DFT results

Task: estimate the r²SCAN+SOC result for orthorhombic HfCu2Rb2S4 in C222, no. 21 (under uniaxial strain of +1.5% in the [001] direction).
Answer: V/N 24.4 Å^3/atom